Calculated properties

* GaSb in P42/mnm, (001) face, 8.7 Å thick: DFT (LDA) electron affinity 4.44 eV; vs experiment: GaSb (F-43m): electron affinity 4.08 eV
* LiLaAg2P2, (10-10) slab, thickness ≈ 15 Å, indices referred to the ordered cell: DFT-PBEsol electron affinity 4.53 eV
* Sn4TeS7, neutral missing Sn atom (next to 6 S) in a sheet, cell size N_atoms = 36: hybrid DFT (HSE06) (remark: doubtful) electron affinity 5.23 eV
* MgSbSe2I in C2/m, (010) surface, 6.1 Å film: EV93 electron affinity 4.09 eV